Crystal; Space group; Case; Functional; Remark; Result
otherwise H-covered 3C-SiC(001)-2×1; -; gain peak (mostly the C-H stretch of CH bonded to C and Si) in the infrared difference spectrum (after less before, reacting groups only, field normal to the surface, 20 cm-1 line width) of the step C2H2(g) → C2H2* (at the two atoms of one dimer (bare Si and bare Si)), 1.5 nm² cell; r2SCAN+rVV10; the product may have lower forms; harmonic frequency ω 3092 cm^-1
La2Ir7; R-3m; r2SCAN-optimized geometry; LAK + Boltzmann transport with a constant relaxation time; the same calculation in r2SCAN missed its lab check on Hall coefficients for a constant mean free path; "ordinary RH (B ∥ a, B → 0, 295 K) 4.62 ×10⁻¹⁰ m³/C; normal Hall coefficient at 295 K in a weak magnetic field parallel to c (negative for n-type conduction) 2.48 ×10⁻¹⁰ m³/C; directional mean of the ordinary Hall coefficient for ωcτ ≪ 1 at 295 K (RH < 0 for electrons) 3.90 ×10⁻¹⁰ m³/C"
third transition state in the aqueous cleavage of the Si-O bond of Si(OH)3-OSi(OH)3 (a cluster model of SiO2) by water (helped by H3PO4); -; "3 further explicit waters, etchant at 1 mol/L, associative path; at this point: Si-O breaks and 2 H transfers"; ωB97M-V/SMD//B3LYP-D4; -; "Wiberg bond index (WBI) for the Si-O bond to the departing group 0.29; IAO atomic charge at the Si centre 1.88 e; IAO charge on the leaving O -0.86 e"
ytterbium-doped tetragonal Hf0.5Zr0.5O2 (space group P42/nmc) with Yb on 18.8% of its cation sites and compensating vacancies on 4.69% of its O sites; -; stress-free, Hf13Zr13Yb6O61 SQS supercell, one configuration; r²SCAN; "the same calculation in r2SCAN+rVV10 missed its lab check; the polar phase is strongly distorted; the tetragonal cell has distorted in this method; nearer to cubic than to tetragonal"; ΔE vs. Pca2_1 -42.1 meV per formula unit